First-principles data

crystal & system & theory & remark & result \\
\hline
decomposition of adsorbed Mo(N(CH$_{3}$)$_{2}$)4 into Mo(CH$_{3}$NCH$_{2}$)(N(CH$_{3}$)$_{2}$)3* plus H* on molybdenum ((110) facet) preloaded with 5.7 CH$_{3}$ per square nanometre & surface cell area 1.75 nm² & r2SCAN+rVV10//rev-vdW-DF2 & the same calculation in rev-vdW-DF2 missed its lab check on clean surfaces' barriers & activation barrier from the adsorbed reactant 0.28 eV; energy of the transition state less that on the clean surface, both relative to the gas 3.44 eV \\
reaction cyclo[CH2CH2CHCHCH]* → CpH* + H* on Al/Cu-terminated η2-CuAl(001) (axes b < c < a) & - & optB88-vdW//rev-vdW-DF2 & the same calculation in rev-vdW-DF2 missed its lab check & activation barrier from the adsorbed reactant 1.17 eV \\
loss of one H atom from adsorbed CH$_{3}$C(CH$_{2}$)OH to the surface, forming CH$_{3}$C(CH)OH* and H*, on Al-terminated NiAl(100) & - & rev-vdW-DF2 & this method missed its lab check; further bonds break past the saddle & activation barrier from the adsorbed reactant 1.45 eV; energy of the transition state relative to the gas-phase reactant -0.84 eV \\
reaction Ir(MeCp)(cod)* → Ir(cyclo[CCH2CH2CHCHCH2CH2CH])(MeCp)* + H* on Ir(211) precovered with 5.5 H per nm² & 1.82 nm² cell, cod: 1,5-cyclooctadiene & RPBE//rev-vdW-DF2 & an adsorbate's ring lies on the surface, and has nearly left its metal; the barrier may be far too high, as the path may not begin at the reactant's lowest pose; the reactant is unbound in this method, so this means little & activation barrier from the adsorbed reactant 0.97 eV \\
reaction Rh(cod)(Cp)* → Rh(cyclo[CCHCHCHCH])(cod)* + H* on Rh(211) precovered with 11.2 H per nm² & 1.78 nm² cell, cod: 1,5-cyclooctadiene & RPBE//rev-vdW-DF2 & an adsorbate's ring lies on the surface, and has nearly left its metal; the reactant is unbound in this method, so this means little & activation barrier from the adsorbed reactant 1.86 eV \\
reaction Ru(PhEt)(chd)* → Ru(PhEt)* + chd* on Ru(0001) precovered with 3.8 NH per nm² & 1.59 nm² cell, PhEt: ethylbenzene, chd: 1,3-cyclohexadiene & r2SCAN+rVV10//rev-vdW-DF2 & the same calculation in rev-vdW-DF2 missed its lab check on clean surfaces' barriers; the path may rise further; only an estimate, as no saddle converged & activation barrier from the adsorbed reactant 1.86 eV; energy of the transition state relative to the gas-phase reactant 0.13 eV \\
SiH$_{3}$N(CH$_{3}$)$_{2}$(ads) → SiH$_{2}$N(CH$_{3}$)$_{2}$(ads) + H(ads) on MoSi$_{2}$(112) (tetragonal, Si termination, Cl precoverage 8.1 nm⁻²) & surface cell area 1.24 nm² & rev-vdW-DF2 & this method missed its lab check on clean surfaces' barriers; the surface itself rearranges; the layer has a lower arrangement that the search missed; the saddle has no imaginary mode on a rigid slab; may include a further rebuilding of the surface & activation barrier from the adsorbed reactant 1.50 eV \\
reaction Ni(acac)2* → Ni(acac)* + acac* on Ni/Si-terminated NiSi(111) precovered with 5.2 Cl per nm² & 1.54 nm² cell, acac: acetylacetonate & optB88-vdW//rev-vdW-DF2 & the same calculation in rev-vdW-DF2 missed its lab check on clean surfaces' barriers; the layer rearranges into a higher form than its reference, and a lower one may exist; the search may have missed a lower arrangement of the layer; a lower path may have been missed; the saddle is mainly another motion than the bond's breaking; DFT didn't follow the whole path & activation barrier from the adsorbed reactant 0.33 eV \\